Cs2HfO3 (Cmce) by MACE-MPA-0 (machine-learned potential) => relative energy E_rel (reference: P21/c structure) -24.02 meV atom⁻¹
SiSe2 (Pa-3) by r²SCAN+rVV10 (remark: doubtful: it includes the strain energy of another functional's geometry) => relative energy E_rel (reference: P21/c structure) 488.5 meV atom⁻¹
BF2 (Fm-3m) by DFT (LDA) (remark: doubtful: it includes the strain energy of another functional's geometry) => relative energy E_rel (reference: P21/c structure) 1981 meV atom⁻¹
α-tungstic oxide (P4/nmm, #129) by DFT (PBEsol) => relative energy E_rel (reference: P21/c structure) 3.95 meV atom⁻¹
PtSe2 (platinum(IV) selenide) (Pa-3, #205) by SCAN (remark: doubtful: it includes the strain energy of another functional's geometry) => relative energy E_rel (reference: P21/c structure) 123.2 meV atom⁻¹